{"formula": "Fe3Sn4", "sg": "C2/m, No. 12", "case": "under 4.5 GPa pressure", "xc": "PET-OMat-S (machine-learned potential)", "atomic volume [Å³/atom]": 18}
{"formula": "Ti4TaC5", "sg": "I4/m", "case": "at 10 GPa", "xc": "PET-OMAD-S (machine-learned potential)", "atomic volume [Å³/atom]": 10}
{"formula": "RhCo3Ag", "sg": "R3m, No. 160", "xc": "DFT (PBEsol)", "atomic volume [Å³/atom]": 12}
{"formula": "YCu3Al2", "sg": "Cmmm", "xc": "DFT (PBEsol)", "atomic volume [Å³/atom]": 15}